Calculated properties

(010) orthorhombic Lu2ZrO5 surface [Cmcm, No. 63], 10.9 Å film by HSE06 hybrid DFT → electron affinity 2.98 eV
Ge2STe [Pmc21], sheet, 2 layers by optB88-vdW (remark: doubtful) → electron affinity 3.61 eV
(010) orthorhombic MgZn2S3 surface [Imm2, No. 44], 17.4 Å film by r2SCAN meta-GGA → electron affinity 3.52 eV
(010) monoclinic La2ZnPtO6 surface [P2_1/c, No. 14], 8.6 Å film by HISS → electron affinity 4.26 eV
(100) tetragonal In2GaPSb2 surface [I-4m2, No. 119], 4.4 Å film by r2SCAN+SOC → electron affinity 3.86 eV
(11-20) rhombohedral Ga4AlP5 surface [R3m, No. 160], 7.7 Å film by HSEsol → electron affinity 4.02 eV
CaZrP2, (11-20) surface slab, about 9 Å thick (on the ordered crystal's own axes), with Ba for the outermost Ca by HSE12s+SOC → electron affinity 3.08 eV
(010) monoclinic CuAlSSe surface [Cc, No. 9], 7.6 Å film by r2SCAN meta-GGA → electron affinity 3.64 eV